First-principles data

ωB97X-D3(BJ) gives gaseous ICl2 (name: iodine dichloride) a central atom–ligand distance d(I–Cl) of 2.406 Å and an angle between two I–Cl bonds of 148 deg.